DFT results

With HSE06, we obtain for an O vacancy with added 2 H near the interface of amorphous SiO2 on amorphous InGaZnO4 (6.4 Å into the amorphous InGaZnO4 from interface 1) (remark: one site in one model; a nearby site is lower; a lower state of another sort isn't counted; a lower structure may be missing; the passivant doesn't stay bonded at the defect; includes a wider rearrangement of the stack; an unsure charge correction; its depth differs with its charge; not checked against measurements) an Eb (positive = bound) vs. 2 isolated interstitial H atoms 6.0 Å into a-InGaZnO₄, EF at the VBM of a-InGaZnO₄ of 0.27 eV, a H binding energy, positive when bound, referenced to 2 separate H_i 6.0 Å into a-InGaZnO₄, EF at mid-gap of a-InGaZnO₄ of 0.27 eV and an interstitial-H binding energy (positive if bound) relative to 2 separate H_i 6.0 Å into amorphous InGaZnO₄, Fermi energy at the a-InGaZnO₄ CBM of 0.27 eV.